First-principles data

GFN1-xTB (tight binding) predicts that HfMo2S8W [P-6m2] (remark: doubtful: it relaxed to a cell whose proportions differ from the given one's by over 8%) has a computed smallest direct gap of 0.686 eV.